First-principles data

Q: What does PBEsol give for CN2Nb2Zr (I4/mmm, no. 139)?
A: The formation enthalpy is -1.16 eV atom⁻¹.

Q: What does PBEsol give for CN4TiZr4 (Immm, no. 71)?
A: The formation enthalpy is -1.74 eV atom⁻¹.